We ran DFT-r2SCAN on fluorite-type cobalt disilicide (Fm-3m, no. 225) and found that its mean on site force constant (Co) is 244 N/m and its mean on site force constant (Si) is 174 N/m.